DFT results

We ran B2GP-PLYP-D3(BJ)//ωB97X-D3(BJ) on the gas-phase dissociation AlPhCl2 → AlPhCl + Cl (remark: not checked against measurements) and found that its bond dissociation energy at 0 K is 5.08 eV.

When a C atom (bonded to 3 H and C; one of 2 alike) of intact adsorbed iPrOH on clean a-InGaZnO$_{4}$ slab (adsorption density 0.86 nm⁻²) is calculated with PBEsol ΔSCF on r2SCAN+rVV10 geometries (remark: its lab check passed, but had no case like this; one small patch, and a learned potential made the glass), the core-level C 1s binding energy (from the vacuum level of the adsorbate-free surface, calibrated to one measured line) is 290.54 eV.